Simulation summary

## free-standing (1̄11) slab of monoclinic (P21/c) HfO₂ with 6 cation layers, bare, doped with 2 Nd for Hf and 1 O vacancy per 44 Å² cell, dopants in the middle layers
r²SCAN on r²SCAN+rVV10 geometries results
remark: not checked against measurements
solution energy (taking up hexagonal Nd2O3 and giving off monoclinic HfO2): 0.983 eV per Nd
magnitude of the doping-induced change in the vacuum-level step: 0.43 eV